[r2SCAN+rVV10 shifted to the HSE06 gap] monoclinic CsScSiS4 (P2_1/m): refractive index (589 nm, 34° from c) = 2.25, refractive index along the b axis at 589 nm = 2.29, refractive index at 589 nm in a direction 14° from the a axis = 2.37
[r2SCAN+rVV10] orthorhombic BaAgP (Cmcm): n-type DOS effective mass = 0.26 m0, N_C (300 K) = 3.3e+18 cm^-3, energy difference between the first and second conduction bands = 1.22 eV, hole eff. mass = 0.22 m0, density-of-states mass m_d* for holes = 0.32 m0, effective DOS N_v (T = 300 K) = 4.6e+18 cm^-3
[r2SCAN+rVV10] rhombohedral K3La3CeS8 (R-3m): nearest-neighbour Ce–S distance = 2.74 Å, nearest-neighbour La–S distance = 2.89 Å, nearest-neighbour K–S distance = 3.22 Å
[r2SCAN+rVV10] rhombohedral La4Ir2Te (R-3m): density of states at the Fermi level = 0.37 per eV per atom